{"compound": "Si–Si scission by aqueous N(CH3)4⁺/OH⁻ in SiH2(OH)-SiH3 (Si cluster model)", "system": "associative mechanism, 3 additional explicit waters, preformed etchant complex at 1 mol/L", "method": "PBE0-D3(BJ)/SMD//B3LYP-D4", "remark": "this method missed its lab check; the change with temperature is unreliable", "log10(k_Eyring/s⁻¹) per bond at 80 °C with 1 mol/L pre-associated etchant": 4.0}
{"compound": "the aqueous cleavage of the Si-O bond of Si(CH3)2(OH)-OSiH3 (a cluster model of a low-k organosilicate) by OH⁻ with N(CH3)4⁺", "system": "3 further explicit waters, etchant at 1 mol/L, its parts already together, associative path", "method": "ωB97M-V/C-PCM//B3LYP-D4", "remark": "this method missed its lab check; the change with temperature is unreliable", "log10(k_Eyring/s⁻¹) per bond at 80 °C with 1 mol/L pre-associated etchant": 4.1}
{"compound": "aqueous Si-C bond breaking with water as the reactant (SiF3-CH2Si(OH)3 cluster for SiC or SiCO)", "system": "+3 explicit H2O, pure H2O, associative", "method": "r2SCAN-D4/SMD//B3LYP-D4", "remark": "this method missed its lab check; the change with temperature is unreliable", "common logarithm of the transition-state theory (TST) rate per bond per second in pure water at 80 °C": -8.4, "common logarithm of the transition-state theory (TST) rate per bond per second in pure water at 160 °C": -6.1}
{"compound": "HCl attack on an AlCl2(H2O)-PH2 cluster representing AlP with Al–P bond rupture in aqueous medium", "system": "pathway with the new ligand coordinating to the metal first, 3 additional explicit waters, preformed etchant complex at 1 mol/L", "method": "DLPNO-CCSD(T)/CBS//B3LYP-D4 plus ωB97M-V/SMD solvation", "remark": "this method missed its lab check; the change with temperature is unreliable; the metal has fewer neighbors than in many solids, so may react far more easily than its film; the metal may hold too few waters; ωB97M-V's barriers on metals are below measured ones", "log10(k_Eyring/s⁻¹) per bond at 80 °C with 1 mol/L pre-associated etchant": 5.1}
{"compound": "cleavage of the Si–O bond in the Sn silicate model cluster Si(OH)3-OSn(OH)3 by aqueous OH⁻", "system": "3 added explicit waters, c(etchant) = 1 mol/L, along the associative path", "method": "r2SCAN-D4/SMD//B3LYP-D4", "remark": "this method missed its lab check; the change with temperature is unreliable; the metal has fewer neighbors than in many solids, so may react far more easily than its film; the metal may hold too few waters; forms with a further bridge, which can be much lower, were left out", "log10 of the per-bond transition state theory rate in s⁻¹ at 80 °C in 1 M etchant": 2.2}
{"compound": "acid hydrolysis of the Si–O bond in SiF3-OZr(OH)3 (zirconium silicate cluster model) with H3O⁺ in aqueous solution", "system": "3 added explicit waters, c(etchant) = 1 mol/L, along the associative path", "method": "ωB97M-V/C-PCM//B3LYP-D4", "remark": "this method missed its lab check; the change with temperature is unreliable; the metal has fewer neighbors than in many solids, so may react far more easily than its film; the metal may hold too few waters; forms with a further bridge, which can be much lower, were left out", "log10 of the per-bond transition state theory rate in s⁻¹ at 80 °C in 1 M etchant": 2.4, "log10 of the per-bond transition state theory rate in s⁻¹ at 160 °C in 1 M etchant": 3.9}
{"compound": "aqueous cleavage of the Si-Si bond of SiH2(NH2)-SiH3 (a cluster model of silicon-rich nitride) by water", "system": "+3 explicit H2O, pure H2O, associative", "method": "ωB97M-V/C-PCM//B3LYP-D4", "remark": "this method missed its lab check; the change with temperature is unreliable", "common logarithm of the transition-state theory (TST) rate per bond per second in pure water at 80 °C": 0.2, "common logarithm of the transition-state theory (TST) rate per bond per second in pure water at 160 °C": 1.0}
{"compound": "aqueous cleavage of the Si-C bond of SiF3-CH=CH2 (a cluster model of a low-k film, as made or after a plasma) by water", "system": "+3 explicit H2O, pure H2O, associative", "method": "DLPNO-CCSD(T)/CBS//B3LYP-D4 plus ωB97M-V/SMD solvation", "remark": "this method missed its lab check; the change with temperature is unreliable", "common logarithm of the transition-state theory (TST) rate per bond per second in pure water at 80 °C": -8.4, "common logarithm of the transition-state theory (TST) rate per bond per second in pure water at 160 °C": -6.0}